## Zn₂Sc₆CN (space group Fm3̄m)
r2SCAN results
real part of the dielectric constant at a wavelength of 633 nm: 18
optical dielectric constant (imaginary part, 633 nm): 16

## Nb5Pd4Si4 (space group I4/m)
r2SCAN results
real part of the dielectric constant at a wavelength of 633 nm: 0.69
optical dielectric constant (imaginary part, 633 nm): 21